DFT results

Task: estimate the r2SCAN+rVV10 result for TaN(100) slab (cubic polymorph), initially bare, with H surface coverage of 7.8 atoms per square nanometre (cell area 0.77 nm²) (remark: a rebuilt layer, which a real surface needn't reach; r2SCAN+rVV10's magnetism here may be an artefact; the starting surface has a lower form).
Answer: Q_Bader (mean) of added H bound to 2 Ta -0.55 e and average H–Ta distance for added H with 2 bonded Ta neighbours 1.930 Å

Q: What does r2SCAN+rVV10 give for asymmetric-dimer Si₀.₅Ge₀.₅(100)-p(2×2) dosed from the pristine state to 1.6 adsorbed O per nm² (cell area 1.23 nm²) (remark: a rebuilt layer, which a real surface needn't reach; one random arrangement of the alloy)?
A: The mean atoms-in-molecules (AIM) charge on added O attached to 3 Si and sitting more than 0.6 Å below the highest of them is -1.75 e and the average O-Si bond length for added O bonded to 3 Si (at least one of them more than 0.6 Å above the O) is 1.786 Å.

Task: estimate the r2SCAN+rVV10 result for initially bare W(110), after adsorbing 14.2 S per nm² (0.85 nm² cell) (remark: a rebuilt layer, which a real surface needn't reach).
Answer: Q_Bader (mean) of added S bound to 3 W -0.72 e and average S–W distance for added S with 3 bonded W neighbours 2.408 Å

Task: estimate the r2SCAN+rVV10 result for initially bare Si(111), with adatoms and rest atoms (2×2), after adsorbing 11.7 Cl per nm² (1.53 nm² cell) (remark: a rebuilt layer, which a real surface needn't reach).
Answer: Q_Bader (mean) of added Cl bound to 1 Si -0.75 e and average Cl–Si distance for added Cl with 1 bonded Si neighbours 2.051 Å